DFT results

cristobalite-type BAsO$_4$, neutral boron vacancy, 30-atom cell, μ$_i$ = μ$_i$(pure element); MACE-MPA-0 (machine-learned potential); formation energy E$_f$ 10.12 eV